Ir on Ti's site in amorphous TiSi, mean over sites / r2SCAN (remark: not checked against measurements; a learned potential made the glass; some hops differ from the host atom's; sites were chosen for an easy hop of the host's atom) / impurity–vacancy binding energy with a neighboring V_Ti (positive values mean attraction) -0.16 eV / activation energy of the vacancy hop relative to that of Ti itself (difference in barriers minus vacancy binding) 0.02 eV
anion dissociation (ScCl3(PH3)⁻ → ScCl2(PH3) + Cl⁻, gas phase) / ωB97M-V//ωB97X-D3(BJ) (remark: not checked against measurements; unsure, as CCSD(T) disagrees) / ΔE_diss(0 K) 2.73 eV
the gas-phase reaction Ru(C2H5)Cp(CO)2 + HOSiH2OSiH2OH → Ru(OSiH2OSiH2OH)Cp(CO)2 + C2H6, second reactant: a molecular model of a pair of neighbouring silanols; surface modeled: silica / ωB97M-V//ωB97X-D3(BJ) (remark: not checked against measurements) / enthalpy change of the reaction at 298 K -32.3 kJ mol⁻¹ / reaction free energy ΔG at 100 °C and 1 bar -12.0 kJ mol⁻¹ / reaction free energy ΔG at 200 °C and 1 bar -6.3 kJ mol⁻¹ / reaction free energy ΔG at 300 °C and 1 bar -0.4 kJ mol⁻¹ / reaction free energy ΔG at 400 °C and 1 bar 5.6 kJ mol⁻¹
low-density non-crystalline InGaZnO4 (mass density 4.75 g/cm³), O atom (bonded to 2 In, 1 Ga and 1 Zn; 3.78 Å from the defect) at interstitial H (charge -1; as a hydroxyl; nearest metals Zn at 2.4 Å, Zn at 2.4 Å, Zn at 2.5 Å, Zn at 2.5 Å and Ga at 2.6 Å) / LAK on r2SCAN geometries (remark: such values missed their lab check; a learned potential made the glass; it may ionize in a larger cell; metals trap two of the electrons, and in HSE06 such forms are almost never as stable as charge +1; the sign means little, as η is near 1) / C_Q (e²qQ/h) of ¹⁷O 3.67 MHz